Calculations on SbS (P-3m1, trigonal) with optB86b-vdW yield a mass density of 5.02 g/cm³, a decomposition energy (negative if stable) of 53 meV atom⁻¹ and a total DOS at the Fermi energy of 0.07 per eV per atom.

With r2SCAN meta-GGA, we obtain for langasite-type Ca3Al3NbSi2O14 a mass density of 3.49 g/cm³, a decomposition energy (negative if stable) of 17 meV atom⁻¹ and a cohesive energy per atom of 6.42 eV/atom.

Calculations on Y4Mg3Ir2 (P2/m, monoclinic) with r2SCAN meta-GGA yield a mass density of 5.99 g/cm³, a decomposition energy (negative if stable) of 42 meV atom⁻¹, a cohesive energy per atom of 4.47 eV/atom and a total DOS at the Fermi energy of 0.71 per eV per atom.

With r2SCAN meta-GGA, we obtain for TmPt7Sn2 (I4/mmm, tetragonal) a mass density of 16.08 g/cm³, a decomposition energy (negative if stable) of 48 meV atom⁻¹ and a total DOS at the Fermi energy of 0.41 per eV per atom.

Calculations on Y4AsTe3 (Cmmm, orthorhombic) with r2SCAN meta-GGA yield a mass density of 5.97 g/cm³, a decomposition energy (negative if stable) of 18 meV atom⁻¹, a cohesive energy per atom of 4.92 eV/atom and a total DOS at the Fermi energy of 0.42 per eV per atom.

With r2SCAN meta-GGA, we obtain for MnPt5P (P4/mmm, tetragonal) a mass density of 16.63 g/cm³, a decomposition energy (negative if stable) of -25 meV atom⁻¹, a cohesive energy per atom of 5.55 eV/atom and a total DOS at the Fermi energy of 0.40 per eV per atom.

With r²SCAN+rVV10, we obtain for MgZnGe2As4 (I-4) a mass density of 4.75 g/cm³, a decomposition energy (negative if stable) of 19 meV atom⁻¹ and a cohesive energy per atom of 3.25 eV/atom.

With r²SCAN+rVV10, we obtain for CaMg5Bi4 (P-3m1) a mass density of 5.78 g/cm³, a decomposition energy (negative if stable) of 1 meV atom⁻¹ and a cohesive energy per atom of 2.65 eV/atom.

With r2SCAN meta-GGA, we obtain for NiAs2O6 (P-31m, trigonal) a mass density of 5.79 g/cm³, a decomposition energy (negative if stable) of -47 meV atom⁻¹ and a cohesive energy per atom of 4.36 eV/atom.

With r2SCAN meta-GGA, we obtain for CrFeSi2 (P21) a mass density of 5.87 g/cm³, a decomposition energy (negative if stable) of 47 meV atom⁻¹, a cohesive energy per atom of 4.58 eV/atom and a total DOS at the Fermi energy of 0.23 per eV per atom.

With r2SCAN meta-GGA, we obtain for Th6MnHg2 (P-62m, hexagonal) a mass density of 12.13 g/cm³, a cohesive energy per atom of 4.52 eV/atom and a total DOS at the Fermi energy of 1.09 per eV per atom.

With r2SCAN meta-GGA, we obtain for ThIn3 (Pm-3m, cubic) a mass density of 9.08 g/cm³, a decomposition energy (negative if stable) of -116 meV atom⁻¹, a cohesive energy per atom of 3.74 eV/atom and a total DOS at the Fermi energy of 0.57 per eV per atom. When it is measured, the density is 9.25 g/cm³ (L12, 298 K, X-ray powder diffraction).

With r2SCAN meta-GGA, we obtain for Zr2TaC2 (C2/c) a mass density of 8.71 g/cm³, a decomposition energy (negative if stable) of 48 meV atom⁻¹, a cohesive energy per atom of 7.73 eV/atom and a total DOS at the Fermi energy of 0.32 per eV per atom.

Calculations on MgSn2Sb2 (Cmc21, orthorhombic) with r²SCAN+rVV10 yield a mass density of 5.89 g/cm³, a decomposition energy (negative if stable) of 140 meV atom⁻¹, a cohesive energy per atom of 2.90 eV/atom and a total DOS at the Fermi energy of 0.21 per eV per atom.

With r2SCAN meta-GGA, we obtain for Ba5W2N7 (P-1, triclinic) a mass density of 6.62 g/cm³, a decomposition energy (negative if stable) of -3 meV atom⁻¹ and a cohesive energy per atom of 5.37 eV/atom.

Calculations on La2Cu2Sn (Cmmm, orthorhombic) with r2SCAN meta-GGA yield a mass density of 7.11 g/cm³, a decomposition energy (negative if stable) of 52 meV atom⁻¹, a cohesive energy per atom of 4.24 eV/atom and a total DOS at the Fermi energy of 0.70 per eV per atom.